Computed values

formula & symmetry & system & method & result \\
\hline
monoclinic zirconium oxide & No. 14 & carbon–aluminum defect pair (C$_\text{O}$–Al$_\text{Zr}$), charge +2, spin 1/2, on the O site with 3 Zr at a mean 2.09 Å, about C1 symmetry, nucleus: Zr with 7 O at 2.08 to 2.30 Å, 3.21 Å from the atom with the most spin & HSE06 & quadrupolar coupling constant of ⁹¹Zr -31.1 MHz; EFG asymmetry (V$_{xx}$ − V$_{yy}$)/V$_{zz}$ 0.23; Voronoi spin population of the atom 0.015 electrons; site-projected net spin of s character (PAW sphere) 0.004 electrons; site-projected net spin of p character (PAW sphere) 0.001 electrons; N$_d$↑ − N$_d$↓ in the atom's PAW sphere 0.010 electrons \\
HZO & No. 7 & nitrogen–aluminum defect pair (N$_\text{O}$–Al$_\text{Hf}$), polar orthorhombic phase, Hf and Zr in alternate (001) planes, charge +1, spin 1/2, on the O site with 2 Hf and 1 Zr at a mean 2.11 Å, about C1 symmetry, nucleus: Zr with 6 O at 2.03 to 2.22 Å and 1 N at 2.36 Å, 2.36 Å from the atom with the most spin & r2SCAN on HSE06 geometries & quadrupolar coupling constant of ⁹¹Zr -30.0 MHz; Voronoi spin population of the atom -0.011 electrons \\